1. SrPb3S4 in Pm-3m, neutral S vacancy, S-rich: r²SCAN+rVV10 E_f 2.47 eV
2. CaFe2O4-type BaDy2O4, neutral vacant O site, O-rich regime: r²SCAN E_f 7.06 eV